At the r2SCAN level, neutral Feᵢ in ZrFe₃Ge₂ [P6₃/mmc] (36-atom supercell, referenced to the pure elements) shows an energy of formation of 0.82 eV.
According to r2SCAN+SOC, a neutral Pd vacancy in PdAgS4 [P2/c] (24-atom cell, from the pure elements) (remark: doubtful: it includes the strain energy of another functional's geometry) has an energy of formation of 2.08 eV.
At the r2SCAN level, neutral V_In (site 1 of 2) in ordered In₀.₇₅Ga₀.₂₅Te [Cmmm] (32-atom supercell, referenced to the pure elements) shows an energy of formation of 0.29 eV.
According to LDA, neutral Zn_Hg (site 1 of 3) in ordered Cd₀.₂Hg₀.₆Zn₀.₂Se [Imm2] (30-atom supercell, referenced to the pure elements) (remark: doubtful: it includes the strain energy of another functional's geometry) has an energy of formation of -0.65 eV.
At the r2SCAN level, neutral Al_Pt in RhPtNiAl₃ [P4mm] (24-atom supercell, referenced to the pure elements) shows an energy of formation of 1.98 eV.
According to r2SCAN, a neutral C interstitial in ZrRh2Cu [P4/mmm] (32-atom cell, from the pure elements) (remark: doubtful) has an energy of formation of -0.63 eV.
According to r2SCAN, neutral Cᵢ in Mo₂N₃ [Cm] (30-atom supercell, N-rich conditions) has an energy of formation of 3.21 eV.
According to SevenNet-0 (machine-learned potential), neutral V_S (site 4 of 4) in ordered Mg₀.₄Zn₀.₆S₀.₈Se₀.₂ [Imm2] (30-atom supercell, referenced to the pure elements) has an energy of formation of 3.84 eV.
According to HSE06, neutral V_Ga in LaHfAu₂Ga₂ [Amm2] (24-atom supercell, referenced to the pure elements) (remark: doubtful: it includes the strain energy of another functional's geometry) has an energy of formation of 2.24 eV.
According to MACE-MPA-0 (machine-learned potential), neutral Oᵢ in ScZr₂InN [P4/mmm] (30-atom supercell, referenced to the pure elements) (remark: doubtful) has an energy of formation of -4.01 eV.
According to HSE06, neutral V_Al (site 1 of 3) in Ag₃ZnAl₆ [P-3m1] (40-atom supercell, referenced to the pure elements) (remark: doubtful: it includes the strain energy of another functional's geometry) has an energy of formation of 0.99 eV.
At the PBEsol level, neutral V_Hf (site 1 of 3) in Hf₅ZrN₅ [C2/m] (44-atom supercell, referenced to the pure elements) shows an energy of formation of 2.67 eV.
According to PET-OMat-S (machine-learned potential), neutral V_Ba in BaZn₃Ga [I4mm] (25-atom supercell, referenced to the pure elements) (remark: doubtful: it relaxed to a cell whose proportions differ from the given one's by over 8%) has an energy of formation of 2.55 eV.
According to PET-OMat-S (machine-learned potential), neutral Pt_Ta in TaMnPt₂ [P4/mmm] (32-atom supercell, referenced to the pure elements) has an energy of formation of 0.73 eV.
At the HSE06 level, neutral V_Te in La₅InTe₄ [I4/m] (30-atom supercell, referenced to the pure elements) (remark: doubtful: it includes the strain energy of another functional's geometry) shows an energy of formation of 4.42 eV.
According to r2SCAN, neutral Te_Zn in ordered Cd₀.₇₅Zn₀.₂₅Se₀.₅Te₀.₅ [Amm2] (32-atom supercell, referenced to the pure elements) has an energy of formation of 2.68 eV.
According to MS-PBEl, a neutral Mg vacancy in MgAg2TeSe4 [Imma] (32-atom cell, from the pure elements) (remark: doubtful: it includes the strain energy of another functional's geometry) has an energy of formation of 2.90 eV.
At the HSE06+D3(BJ) level, a neutral Pt vacancy (site 1 of 3) in TaPt3S4Se4 [P3m1] (36-atom cell, from the pure elements) (remark: doubtful: it includes the strain energy of another functional's geometry) shows an energy of formation of 5.16 eV.
At the HSE06 level, neutral V_C (site 6 of 8) in Ti₃Si₅C₈ [Pm] (32-atom supercell, referenced to the pure elements) (remark: doubtful: it includes the strain energy of another functional's geometry) shows an energy of formation of 2.24 eV.
At the PET-OMat-S (machine-learned potential) level, neutral Ag_Pt (site 2 of 3) in Pt₅AgZn₄ [P4/mmm] (40-atom supercell, referenced to the pure elements) shows an energy of formation of 0.82 eV.
At the HSE06 level, neutral V_Sn (site 2 of 2) in MgSnSb [P1] (24-atom supercell, referenced to the pure elements) (remark: doubtful: it includes the strain energy of another functional's geometry) shows an energy of formation of 1.70 eV.
According to SevenNet-l3i5 (machine-learned potential), neutral Scᵢ in Sc₆Sb₂P [P-62m] (27-atom supercell, referenced to the pure elements) has an energy of formation of 2.16 eV.
At the PBEsol level, neutral V_Ag in AgCu₂Cl₄ [P-42m] (28-atom supercell, referenced to the pure elements) (remark: doubtful) shows an energy of formation of 0.57 eV.
According to PET-OMat-S (machine-learned potential), a neutral Ta-on-Sn antisite in TaSn2Pt2Se10 [P-3m1] (45-atom cell, from the pure elements) (remark: doubtful: it includes the strain energy of another functional's geometry) has an energy of formation of -1.20 eV.